First-principles data

PBEsol gives interstitial O at the Σ3 (111)[1-10] symmetric tilt grain boundary in CsCl-type IrAl (one solute atom per 0.62 nm²) (remark: not checked against measurements) a ground-state-site segregation energy from an interstitial site in bulk IrAl (negative if energetically favourable) of -2.34 eV.